Computed values

formula & space group & system & functional & result & measured \\
\hline
tetragonal TiNi2AuZn2 & P4mm & neutral B_i, 24-atom simulation cell & DFT (PBE) & maximum change in position of a host atom 0.374 Å & - \\
tetragonal tungsten trioxide (100) surface & P4/ncc & 13.2 Å thick & DFT (PBEsol) & electron affinity χ 7.55 eV & WO3 (P21/c): electron affinity 6.4 eV \\
TaNb2Co3Ge2Si & Amm2 & - & DFT (PBEsol) & volume per atom 13.5 Å3/atom & - \\
cubic Cs2CaHgF6 & Fm-3m & - & WC & enthalpy of formation -2.73 eV/atom & - \\
orthorhombic bismuth selenide (100) surface & Pnma & 11.6 Å thick & PBEsol+D3 & IP 5.28 eV & - \\
orthorhombic Ca2ZnGeSi2 & Pmm2 & Mg_Zn, 1 in every 4 substituted & DFT (PBE) & cell parameter a 4.317 Å; b lattice parameter 4.324 Å; cell parameter along the c axis 7.098 Å; average distance from the impurity site to the 3 nearest atoms 2.511 Å; relative change in volume per atom 2.241 % & - \\
orthorhombic HfTiSi4 (110) surface & F222 & 4.2 Å thick & DFT (PBEsol) & surface energy 2.13 J m-2 & - \\
monoclinic Li3Ga2AlS6 & C2/m & - & SevenNet-0 (machine-learned potential) & bulk elastic modulus 52 GPa & - \\